DFT results

1. surface reaction NH<sub>3</sub>_ads + I_ads → NH<sub>2</sub>_ads + HI_ads on Ru/Si-terminated CsCl-structure RuSi(110): harmonic transition-state theory on rev-vdW-DF2 (remark: this method missed its lab check on barriers) log10 of the forward rate constant in s⁻¹ (200 °C, per site at unit coverages) -6.4, log10 of the forward rate constant in s⁻¹ (300 °C, per site at unit coverages) -3.2, log10 of the forward rate constant in s⁻¹ (400 °C, per site at unit coverages) -1.0, log10 of the backward rate constant in s⁻¹ (300 °C, per site at unit coverages) 11.3
2. freestanding (001) film of orthorhombic TiO<sub>2</sub> (brookite, space group Pbca) with a thickness of 4 cation layers, indexed on a 9.2 × 5.4 × 5.1 Å cell, bare: r2SCAN+rVV10 (remark: not checked against measurements; the k-mesh can miss a band edge) electron affinity (from the bulk band edge, mean of both faces) 4.71 eV
3. SiHCl<sub>3</sub>* dissociation into SiCl<sub>3</sub>* and H* on Si-terminated C54 TiSi<sub>2</sub>(111) with 8.8 Si adatoms per nm², 1.36 nm² cell: harmonic transition-state theory on RPBE//rev-vdW-DF2 (remark: the reactant is unbound in this method, so this means little) log10 of the forward rate constant in s⁻¹ (200 °C) 0.4, log10 of the forward rate constant in s⁻¹ (300 °C) 2.4, log10 of the forward rate constant in s⁻¹ (400 °C) 3.8
4. second transition state in the aqueous oxidation of the Si-Si bond of SiH2(OH)-SiH2OH (a cluster model of silicon) by peracetic acid, 3 further explicit waters, etchant at 1 mol/L, multistep oxidation; at this point: Si-O forms, Si-Si breaks and O-O breaks: B3LYP-D4/C-PCM Si-Si distance (bond to the leaving group) 2.419 Å, magnitude of the imaginary frequency 420 cm-1
5. amorphous In-Ga-Zn oxide (In:Ga:Zn = 5:1:6), Zn atom (bonded to 3 O; to 4 O without the defect; 1.84 Å from the defect) at an O vacancy (charge 0; the missing O was bonded to 3 In and 1 Zn; nearest metals In at 1.5 Å, Zn at 1.8 Å, In at 2.3 Å, In at 2.9 Å and Zn at 3.3 Å): HSE06 on r2SCAN geometries (remark: such values missed their lab check; a learned potential made the glass) quadrupole coupling C_Q of ⁶⁷Zn -20.2 MHz
6. α-Al<sub>3</sub>Y: r2SCAN + Boltzmann transport (remark: this method missed its lab check) phonon-limited resistivity at 373 K (along a) 30.0 μΩ cm, phonon-limited resistivity at 373 K (along c) 12.2 μΩ cm, phonon-limited resistivity at 373 K (averaged over directions) 20.2 μΩ cm
7. reaction Ir(acac)3* → Ir(acac)2* + acac* on Si-terminated IrSi(011) (axes b < a < c), acac: acetylacetonate: r2SCAN+rVV10//rev-vdW-DF2 (remark: this method puts whole depositions too far uphill) reaction energy (each species adsorbed separately) -3.69 eV
8. bare Co(0001), bis(ethylcyclopentadienyl)ruthenium adsorbed, 0.84 nm² cell, gas at 10 Pa: transition-state theory on rev-vdW-DF2//r2SCAN+rVV10 (remark: this method missed its lab check on desorption; a lower, reacted state exists; crowded by its periodic images) log10 of the equilibrium fractional coverage by the intact molecule, ignoring reactions (250 °C) -3.8
9. wurtzite GaN with Ca on 33.3% of the cation sites and Ta on 16.7% of the cation sites, stress-free, one quasi-random Ga24Ca16Ta8N48 cell, single domain: r2SCAN+rVV10 clamped-ion elastic constant C33 316 GPa
10. gaseous Ni(CO)3(thf), name: tricarbonyl(tetrahydrofuran)nickel: ωB97M-V//ωB97X-D3(BJ) C 2p share of the extra electron's orbital in the fragmented anion 64 %, O 2p share of the extra electron's orbital in the fragmented anion 24 %, share of the extra electron's orbital in the fragmented anion that lies outside the free atoms' occupied shells 12 %, root-mean-square radius of the extra electron's orbital in the fragmented anion 2.3 Å
11. rutile TiO2, (110) film strained 25% of the way to the lattice of SnO2, space group Imma, the ideal rutile cell's axes a ≤ b: PBEsol on r2SCAN+rVV10 geometries (remark: not checked against measurements; its symmetry isn't settled) mean Born effective charge of Ti along a 6.13 e, mean Born effective charge of Ti along b 6.13 e, mean Born effective charge of Ti along c 7.49 e, mean Born effective charge of O along a -3.07 e, mean Born effective charge of O along b -3.07 e, mean Born effective charge of O along c -3.74 e
12. indium gallium oxide (amorphous, 1 In per 1 Ga), O atom (bonded to 1 In and 2 Ga at 1.84 to 2.43 Å), defect-free, quenched sample 4: r2SCAN with semicore states (remark: such values missed their lab check; a learned potential made the glass) quadrupole coupling C_Q of ¹⁷O 5.17 MHz